DFT results

formula, space group, method, remark, ΔE_f [eV per atom]
Rb₂N₂O₃S₃, No. 6, revPBE, -, -0.57
Fe2CoNi2, I4mm, PBEsol, doubtful, 0.02
Li2CeAs2, P-3m1, PET-OMat-S (machine-learned potential), -, -0.99
manganese iron platinum boride MnFe₂PtB₂, No. 35, SevenNet-l3i5 (machine-learned potential), -, -0.26
TiNbCu6, Pmm2, r²SCAN, -, 0.00
B4P3N, P-43m, LDA, -, -0.42
bismuth niobium selenide BiNbSe₄, No. 187, PBE+D3(BJ), -, -0.35
lead scandium telluride PbSc₄Te₇, No. 164, PBE, doubtful: it includes the strain energy of another functional's geometry, -1.03